Relaxed structures from a DFT study of the reaction Cl* + H* → HCl(g) (recombinative desorption) at neighbouring atoms of two dimers in one row (Ge-Cl and Si-H) on otherwise H-covered Ge(001)-2×1

They can include metastable forms and reference structures, such as a clean host or a free molecule. Learned potentials proposed many of the starting structures, and made any amorphous part.

A slab (ClGe111H47Si), relaxed in r2SCAN+rVV10 with the first 64 atoms held:
160
Lattice="16.001 0 0 0 16.001 0 0 0 25" pbc="T T F"
H 2 0.829 6
H 6 0.829 6
H 10.001 0.829 6
H 14.001 0.829 6
H 2 3.171 6
H 6 3.171 6
H 10.001 3.171 6
H 14.001 3.171 6
H 2 4.829 6
H 6 4.829 6
H 10.001 4.829 6
H 14.001 4.829 6
H 2 7.171 6
H 6 7.171 6
H 10.001 7.171 6
H 14.001 7.171 6
H 2 8.83 6
H 6 8.83 6
H 10.001 8.83 6
H 14.001 8.83 6
H 2 11.172 6
H 6 11.172 6
H 10.001 11.172 6
H 14.001 11.172 6
H 2 12.83 6
H 6 12.83 6
H 10.001 12.83 6
H 14.001 12.83 6
H 2 15.172 6
H 6 15.172 6
H 10.001 15.172 6
H 14.001 15.172 6
Ge 2 2 7
Ge 6 2 7
Ge 10.001 2 7
Ge 14.001 2 7
Ge 2 6 7
Ge 6 6 7
Ge 10.001 6 7
Ge 14.001 6 7
Ge 2 10.001 7
Ge 6 10.001 7
Ge 10.001 10.001 7
Ge 14.001 10.001 7
Ge 2 14.001 7
Ge 6 14.001 7
Ge 10.001 14.001 7
Ge 14.001 14.001 7
Ge 0 2 8.414
Ge 4 2 8.414
Ge 8.001 2 8.414
Ge 12.001 2 8.414
Ge 0 6 8.414
Ge 4 6 8.414
Ge 8.001 6 8.414
Ge 12.001 6 8.414
Ge 0 10.001 8.414
Ge 4 10.001 8.414
Ge 8.001 10.001 8.414
Ge 12.001 10.001 8.414
Ge 0 14.001 8.414
Ge 4 14.001 8.414
Ge 8.001 14.001 8.414
Ge 12.001 14.001 8.414
Ge 4.032 -0.001 9.824
Ge 7.968 0 9.822
Ge 12.032 0 9.823
Ge 15.969 0 9.823
Ge 4.029 3.999 9.821
Ge 7.969 4.001 9.823
Ge 12.032 4 9.823
Ge 15.97 4 9.822
Ge 4.031 8.001 9.823
Ge 7.967 8 9.822
Ge 12.033 8.001 9.823
Ge 15.969 8.001 9.823
Ge 4.029 12.002 9.82
Ge 7.968 12.001 9.822
Ge 12.035 12 9.82
Ge 15.971 12.001 9.822
Ge 2 0 11.149
Ge 9.999 0.001 11.148
Ge 1.999 4 11.15
Ge 9.999 7.999 11.147
Ge 2 12.001 11.15
Ge 10.003 12.001 11.143
Ge 10 4 11.151
Ge 2 8.001 11.151
Ge 14 -0.001 11.323
Ge 5.998 3.997 11.317
Ge 14.002 3.999 11.32
Ge 6.001 8.002 11.321
Ge 14.001 8.002 11.324
Ge 5.997 12.004 11.315
Ge 14.004 12.002 11.319
Ge 6.002 15.999 11.323
Ge 2 2 12.512
Ge 10 2 12.515
Ge 2.001 6 12.513
Ge 10.003 6.002 12.515
Ge 2.003 10.001 12.513
Ge 10.006 10 12.508
Ge 2.002 14.001 12.513
Ge 10.002 14 12.507
Ge 6 1.999 12.784
Ge 14.001 2 12.784
Ge 5.99 5.997 12.776
Ge 14.005 5.998 12.783
Ge 5.994 10.007 12.777
Ge 14.006 10.006 12.784
Ge 6.004 13.998 12.785
Ge 14.002 13.998 12.785
Ge 0.119 2 14.073
Ge 3.882 2 14.072
Ge 8.118 1.994 14.075
Ge 11.882 1.999 14.074
Ge 0.12 6.001 14.074
Ge 3.88 6.001 14.075
Ge 8.105 5.979 14.064
Ge 11.889 5.996 14.076
Ge 0.122 10.001 14.074
Ge 3.883 10.001 14.075
Ge 11.886 10.01 14.072
Ge 8.112 10.054 14.063
Ge 0.12 14 14.073
Ge 3.884 14 14.073
Ge 8.125 13.975 14.075
Ge 11.879 13.997 14.07
Ge 0.754 0 15.333
Ge 3.249 0 15.333
Ge 0.754 4 15.334
Ge 3.249 3.999 15.335
Ge 8.753 3.994 15.344
Ge 11.248 3.999 15.339
Ge 0.757 8.001 15.334
Ge 3.254 8.001 15.339
Ge 8.77 8.015 15.266
Ge 11.275 8.005 15.331
Ge 0.756 12.001 15.335
Ge 3.251 12.001 15.336
Si 8.758 12.007 15.302
Ge 11.207 12.003 15.328
Ge 8.753 15.987 15.33
Ge 11.248 15.997 15.332
H 8.23 12.001 16.696
H 0.218 -0.001 16.775
H 3.785 0.001 16.775
H 0.216 3.999 16.775
H 3.785 4 16.776
H 8.212 4.001 16.782
H 11.785 4 16.78
H 0.218 8 16.774
H 3.79 8.001 16.779
H 11.752 8.007 16.792
H 0.219 12 16.776
H 3.787 12.002 16.777
H 11.734 12.003 16.773
H 8.218 15.987 16.773
H 11.784 15.995 16.774
Cl 7.994 8.013 17.319

A slab (Ge111H46Si), relaxed in r2SCAN+rVV10 with the first 64 atoms held:
158
Lattice="16.001 0 0 0 16.001 0 0 0 25" pbc="T T F"
H 2 0.829 6
H 6 0.829 6
H 10.001 0.829 6
H 14.001 0.829 6
H 2 3.171 6
H 6 3.171 6
H 10.001 3.171 6
H 14.001 3.171 6
H 2 4.829 6
H 6 4.829 6
H 10.001 4.829 6
H 14.001 4.829 6
H 2 7.171 6
H 6 7.171 6
H 10.001 7.171 6
H 14.001 7.171 6
H 2 8.83 6
H 6 8.83 6
H 10.001 8.83 6
H 14.001 8.83 6
H 2 11.172 6
H 6 11.172 6
H 10.001 11.172 6
H 14.001 11.172 6
H 2 12.83 6
H 6 12.83 6
H 10.001 12.83 6
H 14.001 12.83 6
H 2 15.172 6
H 6 15.172 6
H 10.001 15.172 6
H 14.001 15.172 6
Ge 2 2 7
Ge 6 2 7
Ge 10.001 2 7
Ge 14.001 2 7
Ge 2 6 7
Ge 6 6 7
Ge 10.001 6 7
Ge 14.001 6 7
Ge 2 10.001 7
Ge 6 10.001 7
Ge 10.001 10.001 7
Ge 14.001 10.001 7
Ge 2 14.001 7
Ge 6 14.001 7
Ge 10.001 14.001 7
Ge 14.001 14.001 7
Ge 0 2 8.414
Ge 4 2 8.414
Ge 8.001 2 8.414
Ge 12.001 2 8.414
Ge 0 6 8.414
Ge 4 6 8.414
Ge 8.001 6 8.414
Ge 12.001 6 8.414
Ge 0 10.001 8.414
Ge 4 10.001 8.414
Ge 8.001 10.001 8.414
Ge 12.001 10.001 8.414
Ge 0 14.001 8.414
Ge 4 14.001 8.414
Ge 8.001 14.001 8.414
Ge 12.001 14.001 8.414
Ge 4.037 -0.001 9.826
Ge 7.968 0.001 9.823
Ge 12.033 0 9.824
Ge 15.97 0 9.823
Ge 4.026 3.999 9.816
Ge 7.965 4 9.818
Ge 12.039 4.001 9.82
Ge 15.973 3.999 9.819
Ge 4.035 8.004 9.823
Ge 7.97 8.003 9.822
Ge 12.048 8.003 9.819
Ge 15.975 8.002 9.822
Ge 4.025 12.003 9.818
Ge 7.959 11.997 9.828
Ge 12.021 11.99 9.838
Ge 15.966 12.002 9.821
Ge 2.002 -0.001 11.148
Ge 2 3.999 11.149
Ge 9.999 3.975 11.136
Ge 10.011 7.999 11.136
Ge 1.997 12.007 11.147
Ge 10 15.988 11.146
Ge 2.004 8.005 11.15
Ge 9.976 11.994 11.177
Ge 5.993 3.991 11.308
Ge 14.009 3.995 11.316
Ge 6.006 8.019 11.323
Ge 14.01 8.01 11.326
Ge 5.986 12.023 11.317
Ge 14.003 12.01 11.322
Ge 6.006 15.993 11.329
Ge 14.002 15.996 11.323
Ge 2.002 1.999 12.511
Ge 10.002 1.987 12.511
Ge 2.005 6.002 12.509
Ge 10.035 5.994 12.48
Ge 2.004 10.007 12.51
Ge 2.003 14.003 12.515
Ge 9.989 14 12.527
Ge 10.041 9.958 12.56
Ge 5.977 6 12.75
Ge 6.002 2.002 12.78
Ge 14.004 1.998 12.782
Ge 14.025 5.998 12.769
Ge 5.998 10.027 12.782
Ge 14.018 10.017 12.786
Ge 6.035 14.004 12.809
Ge 13.989 14.002 12.795
Ge 8.098 5.987 14.018
Ge 0.121 1.999 14.072
Ge 3.885 1.998 14.07
Ge 8.12 1.996 14.07
Ge 11.885 1.989 14.069
Ge 0.129 6.002 14.073
Ge 3.883 6.001 14.071
Ge 11.913 5.989 14.053
Ge 0.13 10.01 14.075
Ge 3.883 10.015 14.07
Ge 11.93 10.078 14.116
Ge 8.074 10.272 14.132
Ge 8.145 13.907 14.122
Ge 0.117 14.003 14.071
Ge 3.894 14.004 14.065
Ge 11.869 13.981 14.083
Ge 8.836 8.118 14.944
Ge 0.757 0 15.333
Ge 0.758 4 15.332
Ge 3.253 3.998 15.331
Ge 8.775 4.011 15.317
Ge 11.267 4.002 15.322
Ge 0.763 8.006 15.329
Ge 3.259 8.008 15.326
Ge 11.318 8.02 15.276
Ge 0.759 12.009 15.337
Ge 3.254 12.012 15.337
Ge 3.252 15.999 15.331
Ge 8.736 15.977 15.319
Ge 11.235 15.994 15.328
Ge 11.115 12.03 15.376
Si 8.63 12.071 15.663
H 8.219 4.057 16.749
H 0.221 0.003 16.775
H 3.788 0.004 16.773
H 8.224 0.021 16.77
H 11.778 0.009 16.768
H 0.223 4.004 16.774
H 3.79 4.005 16.772
H 11.788 4.018 16.769
H 0.232 8.001 16.773
H 3.793 8.004 16.768
H 11.636 7.96 16.78
H 0.22 12.002 16.778
H 3.793 12.005 16.776
H 11.812 12.027 16.752

A slab (Ge111H46Si), relaxed in r2SCAN+rVV10 with the first 64 atoms held:
158
Lattice="16.001 0 0 0 16.001 0 0 0 25" pbc="T T F"
H 2 0.829 6
H 6 0.829 6
H 10.001 0.829 6
H 14.001 0.829 6
H 2 3.171 6
H 6 3.171 6
H 10.001 3.171 6
H 14.001 3.171 6
H 2 4.829 6
H 6 4.829 6
H 10.001 4.829 6
H 14.001 4.829 6
H 2 7.171 6
H 6 7.171 6
H 10.001 7.171 6
H 14.001 7.171 6
H 2 8.83 6
H 6 8.83 6
H 10.001 8.83 6
H 14.001 8.83 6
H 2 11.172 6
H 6 11.172 6
H 10.001 11.172 6
H 14.001 11.172 6
H 2 12.83 6
H 6 12.83 6
H 10.001 12.83 6
H 14.001 12.83 6
H 2 15.172 6
H 6 15.172 6
H 10.001 15.172 6
H 14.001 15.172 6
Ge 2 2 7
Ge 6 2 7
Ge 10.001 2 7
Ge 14.001 2 7
Ge 2 6 7
Ge 6 6 7
Ge 10.001 6 7
Ge 14.001 6 7
Ge 2 10.001 7
Ge 6 10.001 7
Ge 10.001 10.001 7
Ge 14.001 10.001 7
Ge 2 14.001 7
Ge 6 14.001 7
Ge 10.001 14.001 7
Ge 14.001 14.001 7
Ge 0 2 8.414
Ge 4 2 8.414
Ge 8.001 2 8.414
Ge 12.001 2 8.414
Ge 0 6 8.414
Ge 4 6 8.414
Ge 8.001 6 8.414
Ge 12.001 6 8.414
Ge 0 10.001 8.414
Ge 4 10.001 8.414
Ge 8.001 10.001 8.414
Ge 12.001 10.001 8.414
Ge 0 14.001 8.414
Ge 4 14.001 8.414
Ge 8.001 14.001 8.414
Ge 12.001 14.001 8.414
Ge 4.026 0.001 9.817
Ge 7.963 0.001 9.817
Ge 15.972 0.001 9.82
Ge 4.038 4 9.826
Ge 7.97 4 9.825
Ge 12.03 4.001 9.827
Ge 15.97 4 9.823
Ge 4.029 7.998 9.821
Ge 7.957 8.004 9.827
Ge 12.02 8.011 9.84
Ge 15.966 7.999 9.822
Ge 4.033 11.998 9.819
Ge 7.971 11.998 9.822
Ge 12.051 11.998 9.816
Ge 15.976 12 9.82
Ge 12.038 15.999 9.821
Ge 2 0.001 11.149
Ge 9.996 0.027 11.134
Ge 2.002 4.001 11.147
Ge 1.997 7.995 11.146
Ge 2.005 11.997 11.149
Ge 10.016 11.995 11.134
Ge 9.998 4.02 11.156
Ge 9.973 8.002 11.176
Ge 5.992 0.01 11.308
Ge 14.008 0.004 11.318
Ge 6.007 4.009 11.329
Ge 14.002 4.004 11.321
Ge 5.989 7.98 11.324
Ge 14.002 7.992 11.324
Ge 6.002 11.984 11.316
Ge 14.013 11.991 11.322
Ge 2.002 2.002 12.511
Ge 10.001 2.013 12.512
Ge 2.004 5.998 12.514
Ge 9.985 6.007 12.544
Ge 2.005 9.994 12.509
Ge 2.006 13.999 12.508
Ge 10.039 14.004 12.472
Ge 10.036 10.033 12.561
Ge 5.977 13.999 12.745
Ge 6.003 1.999 12.78
Ge 14.005 2.002 12.781
Ge 6.041 5.995 12.813
Ge 13.99 5.997 12.793
Ge 6 9.985 12.778
Ge 14.018 9.989 12.785
Ge 14.026 13.999 12.769
Ge 8.096 13.998 14.021
Ge 0.122 2.001 14.071
Ge 3.885 2.002 14.069
Ge 8.119 1.995 14.072
Ge 11.887 2.01 14.069
Ge 0.118 5.999 14.069
Ge 3.896 5.997 14.063
Ge 11.876 6.022 14.088
Ge 8.142 6.097 14.142
Ge 11.929 9.92 14.112
Ge 0.131 9.993 14.073
Ge 3.885 9.988 14.067
Ge 0.131 13.998 14.073
Ge 3.884 14 14.071
Ge 11.912 14.007 14.05
Ge 8.065 9.796 14.155
Si 8.867 11.901 14.816
Ge 0.758 0.001 15.331
Ge 3.253 0.002 15.33
Ge 0.757 4.001 15.332
Ge 3.252 4.003 15.33
Ge 8.738 4.016 15.319
Ge 11.237 4.006 15.328
Ge 0.761 7.993 15.335
Ge 3.256 7.99 15.332
Ge 0.764 11.995 15.329
Ge 3.26 11.993 15.325
Ge 11.269 11.976 15.259
Ge 8.782 15.979 15.316
Ge 11.273 15.995 15.319
Ge 11.163 7.973 15.396
Ge 8.616 7.955 15.785
H 11.907 7.984 16.75
H 8.223 15.922 16.748
H 0.221 3.996 16.774
H 3.788 3.998 16.772
H 8.232 3.964 16.772
H 11.778 3.985 16.769
H 0.223 7.998 16.776
H 3.795 7.999 16.772
H 0.233 11.998 16.773
H 3.795 11.998 16.767
H 11.54 12.041 16.772
H 0.223 15.996 16.774
H 3.79 15.998 16.771
H 11.791 15.977 16.767

A slab (Ge111H48Si), relaxed in r2SCAN+rVV10 with the first 64 atoms held:
160
Lattice="16.001 0 0 0 16.001 0 0 0 25" pbc="T T F"
H 2 0.829 6
H 6 0.829 6
H 10.001 0.829 6
H 14.001 0.829 6
H 2 3.171 6
H 6 3.171 6
H 10.001 3.171 6
H 14.001 3.171 6
H 2 4.829 6
H 6 4.829 6
H 10.001 4.829 6
H 14.001 4.829 6
H 2 7.171 6
H 6 7.171 6
H 10.001 7.171 6
H 14.001 7.171 6
H 2 8.83 6
H 6 8.83 6
H 10.001 8.83 6
H 14.001 8.83 6
H 2 11.172 6
H 6 11.172 6
H 10.001 11.172 6
H 14.001 11.172 6
H 2 12.83 6
H 6 12.83 6
H 10.001 12.83 6
H 14.001 12.83 6
H 2 15.172 6
H 6 15.172 6
H 10.001 15.172 6
H 14.001 15.172 6
Ge 2 2 7
Ge 6 2 7
Ge 10.001 2 7
Ge 14.001 2 7
Ge 2 6 7
Ge 6 6 7
Ge 10.001 6 7
Ge 14.001 6 7
Ge 2 10.001 7
Ge 6 10.001 7
Ge 10.001 10.001 7
Ge 14.001 10.001 7
Ge 2 14.001 7
Ge 6 14.001 7
Ge 10.001 14.001 7
Ge 14.001 14.001 7
Ge 0 2 8.414
Ge 4 2 8.414
Ge 8.001 2 8.414
Ge 12.001 2 8.414
Ge 0 6 8.414
Ge 4 6 8.414
Ge 8.001 6 8.414
Ge 12.001 6 8.414
Ge 0 10.001 8.414
Ge 4 10.001 8.414
Ge 8.001 10.001 8.414
Ge 12.001 10.001 8.414
Ge 0 14.001 8.414
Ge 4 14.001 8.414
Ge 8.001 14.001 8.414
Ge 12.001 14.001 8.414
Ge 4.032 -0.001 9.823
Ge 7.968 0 9.821
Ge 12.032 0 9.823
Ge 15.969 0 9.823
Ge 4.032 4 9.823
Ge 7.969 4 9.822
Ge 12.031 4 9.823
Ge 15.969 4 9.823
Ge 4.032 8.001 9.823
Ge 7.968 8 9.821
Ge 12.032 8.001 9.823
Ge 15.969 8.001 9.823
Ge 4.031 12.001 9.821
Ge 7.969 12.001 9.821
Ge 12.035 12.001 9.82
Ge 15.971 12.001 9.822
Ge 2 0 11.149
Ge 9.998 0.002 11.147
Ge 2 4 11.149
Ge 2 8 11.149
Ge 9.999 7.999 11.147
Ge 2.001 12 11.149
Ge 10.004 12 11.143
Ge 10 4.001 11.151
Ge 6.001 -0.002 11.322
Ge 14 -0.001 11.322
Ge 6.001 4.001 11.321
Ge 14 4.001 11.321
Ge 6.001 8.002 11.322
Ge 14 8.002 11.322
Ge 6 12 11.318
Ge 14.002 12 11.319
Ge 2 2 12.512
Ge 10 2 12.513
Ge 2 6 12.512
Ge 10 6.001 12.514
Ge 2.002 10.001 12.512
Ge 10.003 10.001 12.505
Ge 2.002 14 12.512
Ge 10.003 14 12.505
Ge 6.001 2 12.782
Ge 14 2 12.783
Ge 6.002 6.001 12.783
Ge 14 6.001 12.783
Ge 6.005 10.003 12.782
Ge 14.001 10.003 12.784
Ge 6.005 13.997 12.783
Ge 14.001 13.998 12.783
Ge 0.118 2 14.071
Ge 3.882 2 14.071
Ge 8.118 1.995 14.074
Ge 11.882 1.999 14.072
Ge 0.118 6.001 14.072
Ge 3.883 6 14.071
Ge 8.118 6.007 14.074
Ge 11.882 6.001 14.073
Ge 0.12 10.001 14.072
Ge 3.885 10.001 14.071
Ge 8.125 10.025 14.072
Ge 11.879 10.005 14.068
Ge 0.12 14 14.072
Ge 3.885 14 14.071
Ge 8.125 13.974 14.072
Ge 11.88 13.996 14.068
Ge 0.754 0 15.331
Ge 3.249 -0.001 15.331
Ge 0.753 4 15.332
Ge 3.248 4 15.332
Ge 8.752 4.001 15.333
Ge 11.248 4 15.333
Ge 0.754 8.001 15.332
Ge 3.249 8.001 15.332
Ge 8.753 8.015 15.33
Ge 11.247 8.005 15.329
Ge 0.755 12.001 15.333
Ge 3.25 12 15.332
Si 8.758 12 15.29
Ge 11.207 12.001 15.322
Ge 8.754 15.986 15.328
Ge 11.249 15.996 15.329
H 8.237 11.999 16.689
H 0.218 -0.001 16.774
H 3.785 0 16.773
H 0.218 4 16.775
H 3.783 4.001 16.774
H 8.219 4.002 16.777
H 11.782 4.001 16.776
H 0.218 8 16.774
H 3.785 8.001 16.774
H 8.217 8.013 16.772
H 11.782 8.007 16.772
H 0.22 12 16.775
H 3.785 12.001 16.775
H 11.731 12.001 16.768
H 8.219 15.987 16.771
H 11.784 15.995 16.771

A slab (Ge111H46Si), relaxed in r2SCAN+rVV10 with the first 64 atoms held:
158
Lattice="16.001 0 0 0 16.001 0 0 0 25" pbc="T T F"
H 2 0.829 6
H 6 0.829 6
H 10.001 0.829 6
H 14.001 0.829 6
H 2 3.171 6
H 6 3.171 6
H 10.001 3.171 6
H 14.001 3.171 6
H 2 4.829 6
H 6 4.829 6
H 10.001 4.829 6
H 14.001 4.829 6
H 2 7.171 6
H 6 7.171 6
H 10.001 7.171 6
H 14.001 7.171 6
H 2 8.83 6
H 6 8.83 6
H 10.001 8.83 6
H 14.001 8.83 6
H 2 11.172 6
H 6 11.172 6
H 10.001 11.172 6
H 14.001 11.172 6
H 2 12.83 6
H 6 12.83 6
H 10.001 12.83 6
H 14.001 12.83 6
H 2 15.172 6
H 6 15.172 6
H 10.001 15.172 6
H 14.001 15.172 6
Ge 2 2 7
Ge 6 2 7
Ge 10.001 2 7
Ge 14.001 2 7
Ge 2 6 7
Ge 6 6 7
Ge 10.001 6 7
Ge 14.001 6 7
Ge 2 10.001 7
Ge 6 10.001 7
Ge 10.001 10.001 7
Ge 14.001 10.001 7
Ge 2 14.001 7
Ge 6 14.001 7
Ge 10.001 14.001 7
Ge 14.001 14.001 7
Ge 0 2 8.414
Ge 4 2 8.414
Ge 8.001 2 8.414
Ge 12.001 2 8.414
Ge 0 6 8.414
Ge 4 6 8.414
Ge 8.001 6 8.414
Ge 12.001 6 8.414
Ge 0 10.001 8.414
Ge 4 10.001 8.414
Ge 8.001 10.001 8.414
Ge 12.001 10.001 8.414
Ge 0 14.001 8.414
Ge 4 14.001 8.414
Ge 8.001 14.001 8.414
Ge 12.001 14.001 8.414
Ge 4.032 0 9.822
Ge 7.968 0 9.821
Ge 12.034 0 9.822
Ge 15.97 0 9.822
Ge 4.031 4 9.821
Ge 7.97 4.001 9.823
Ge 12.032 4.001 9.823
Ge 15.97 4 9.821
Ge 4.033 8.001 9.823
Ge 7.968 8.001 9.823
Ge 12.032 8.002 9.825
Ge 15.969 8.001 9.823
Ge 4.031 12.001 9.82
Ge 7.97 12 9.824
Ge 12.032 11.999 9.824
Ge 15.97 12.001 9.821
Ge 2 0 11.148
Ge 9.999 0.004 11.144
Ge 2 4 11.148
Ge 2 8 11.148
Ge 2 12.001 11.148
Ge 10 4 11.151
Ge 9.998 8 11.153
Ge 9.999 11.996 11.155
Ge 6 0 11.319
Ge 14.002 0 11.32
Ge 6 3.999 11.318
Ge 14.003 3.999 11.318
Ge 6.001 8.001 11.322
Ge 14.002 8.001 11.323
Ge 5.998 12.002 11.317
Ge 14.004 12.002 11.32
Ge 2 2 12.511
Ge 10 2 12.51
Ge 2 6 12.511
Ge 10.006 6.005 12.517
Ge 2.002 10.001 12.51
Ge 10.021 9.995 12.531
Ge 2.001 14.001 12.511
Ge 10.007 14.001 12.506
Ge 6.001 2 12.781
Ge 14.001 2 12.782
Ge 5.999 5.999 12.78
Ge 14.003 5.997 12.782
Ge 5.998 10.005 12.781
Ge 14.009 10.004 12.784
Ge 6 14 12.779
Ge 14.003 14.001 12.782
Ge 0.119 2 14.071
Ge 3.883 2 14.069
Ge 8.119 1.995 14.069
Ge 11.882 2 14.07
Ge 0.12 6 14.07
Ge 3.882 5.999 14.069
Ge 8.11 6.013 14.075
Ge 11.891 5.999 14.075
Ge 0.124 10.001 14.071
Ge 3.882 10.001 14.07
Ge 8.102 10.024 14.091
Ge 11.906 10.001 14.089
Ge 0.12 14.001 14.071
Ge 3.884 14.001 14.07
Ge 8.116 13.98 14.071
Ge 11.885 14.001 14.069
Ge 0.754 0 15.331
Ge 3.249 0 15.33
Ge 11.246 -0.001 15.329
Ge 0.754 4 15.331
Ge 3.249 4 15.331
Ge 8.749 4.002 15.324
Ge 11.245 3.999 15.33
Ge 0.756 8 15.331
Ge 3.251 8 15.33
Ge 11.253 7.999 15.332
Ge 0.756 12.002 15.332
Ge 3.251 12.002 15.331
Si 8.759 12.005 15.265
Ge 11.21 12.004 15.318
Ge 8.751 15.99 15.325
Ge 8.735 8.012 15.368
H 0.219 -0.001 16.774
H 3.786 0.001 16.772
H 0.218 4 16.774
H 3.786 4.001 16.772
H 8.214 3.999 16.766
H 11.777 3.998 16.774
H 0.221 8 16.773
H 3.789 8 16.771
H 11.797 7.992 16.772
H 0.22 12 16.774
H 3.787 12.002 16.773
H 11.73 12.017 16.766
H 8.215 15.992 16.767
H 11.78 15.999 16.771
